Calculated properties

YMnAlS₄ in #74 was studied in DFT (r2SCAN), where its largest spin moment within a sphere equals 4.38 μB and its best other order less best altermagnet equals -8.7 meV per magnetic atom.
KCuTeS₃ in #63 was studied in r²SCAN+SOC, where its valence spin splitting equals 0.00 meV, its valence spin splitting coefficient α equals 0.00 eV Å, its conduction spin splitting equals 0.00 meV and its conduction spin splitting coefficient α equals 0.00 eV Å.
Within DFT (r2SCAN), LaCrSi in Pnma is found to have a field gradient Vzz (La) of 9.40 ×10²¹ V/m², a field gradient's asymmetry (La) of 0.31, a quadrupole coupling size (La) of 46.8 MHz, a highest NQR line (La) of 9.94 MHz, a field gradient Vzz (Cr) of 0.90 ×10²¹ V/m² and a field gradient's asymmetry (Cr) of 0.82.
Within DFT (r2SCAN), La₃Zn₄Ge₄ in #12 is found to have a states at the Fermi level of 0.27 per eV per atom.
KYGeCl₆ in #163 was studied in r²SCAN+rVV10, where its energy above hull equals 41 meV/atom, its cohesive energy equals 3.94 eV/atom and its density equals 2.56 g/cm³.
Within DFT (r2SCAN), BaPt₂Ge₂ in #63 is found to have a states at Fermi level with spin-orbit coupling of 0.27 per eV per atom.
Within DFT (r2SCAN), ZrNi2Zn20 in Fd-3m is found to have a states at the Fermi level per eV per atom of its element (Zr 4d) of 1.37, a states at the Fermi level per eV per atom of its element (Ni 3d) of 0.47 and a states at the Fermi level per eV per atom of its element (Zn 3d) of 0.007.
Within r²SCAN+U, CeMoO₄Br in #7 is found to have a mean Bader basin volume (Ce) of 18.0 Å³, a mean Bader basin volume (Mo) of 9.8 Å³, a mean Bader basin volume (O) of 14.1 Å³ and a mean Bader basin volume (Br) of 31.0 Å³.
AuZr₄N₃ in #194 was studied in DFT (r2SCAN), where its states at the Fermi level per eV per atom of its element (Au 5d) equals 0.11, its states at the Fermi level per eV per atom of its element (Zr 4d) equals 0.56 and its states at the Fermi level per eV per atom of its element (N 2p) equals 0.10.
Within r²SCAN+rVV10, CsNaAgAs in #11 is found to have an electron effective mass of 0.30 electron masses.
Within DFT (r2SCAN), Ti₃RhIr₂ in #123 is found to have an interband ε2 (0.5 eV) of 29, an interband ε2 (0.75 eV) of 17, an interband ε2 (1 eV) of 19, an interband ε2 (1.25 eV) of 20, an interband ε2 (1.5 eV) of 26 and an interband ε2 (2 eV) of 24.
Within DFT (r2SCAN), NbMn₂Pt₃ in #123 is found to have a states at the Fermi level of 0.24 per eV per atom.
Within r²SCAN+U, Sr3Cr2NbO9 in P-3m1 is found to have a magnetic moment of 0.00 μB per atom.
Within DFT (r2SCAN), NiPtCuSn in #47 is found to have a states at the Fermi level per eV per atom of its element (Ni 3d) of 0.41, a states at the Fermi level per eV per atom of its element (Pt 5d) of 0.28, a states at the Fermi level per eV per atom of its element (Cu 3d) of 0.16, a states at the Fermi level per eV per atom of its element (Sn 5s) of 0.040 and a states at the Fermi level per eV per atom of its element (Sn 5p) of 0.40.
Within DFT (r2SCAN), Ti₃InH in #221 is found to have an absorption of a small sphere in water (400 to 700 nm) of 17 μm²/μm³ and an absorption of a small sphere in water (700 to 1350 nm) of 4.8 μm²/μm³.
Within r²SCAN+rVV10, YMnInTe₃ in #62 is found to have a sizes of spin moments (with spin-orbit coupling, Mn) of 4.22 μB.